Computed values

Within HSE06-D3(BJ)//r²SCAN+rVV10 with a CCSD(T) cluster correction, the etch step (*O)2SiF2 + H(g) → (*O)SiHF2 + *O• (H• breaking the Si-O back bond, from the Si side; once the site has reacted with 1 HF) on α-cristobalite SiO₂(101) slab with a surface concentration of 4.9 F atoms per nm² (surface unit cell of 1.63 nm²) (remark: this method missed its lab check on barriers; semilocal DFT tends to lower or remove radicals' barriers) is found to have an activation energy of the reverse reaction of 0.99 eV.